Within r2SCAN+rVV10, the reaction Ge-O-H* + Sn(NMe2)4 → Ge-O-Sn(NMe2)3* + HNMe2 (next cycle's ligand exchange; following O-H* + GeCl4 → O-GeCl3* + HCl and then O-GeCl3* + H2O → O-GeCl2(OH)* + HCl and then O-GeCl2(OH)* + H2O → O-GeCl(OH)2* + HCl and then O-GeCl(OH)2* + H2O → O-Ge(OH)3* + HCl; the grafted Ge is bonded to one O of the surface) on (101) face of α-cristobalite (SiO2) bearing 4.9 single silanols (≡Si–OH) per square nanometre (1.63 nm² cell) is found to have a computed gap of the thin slab with its surface states (before the step) of 6.47 eV and a computed gap of the thin slab with its surface states (at the transition state) of 3.45 eV.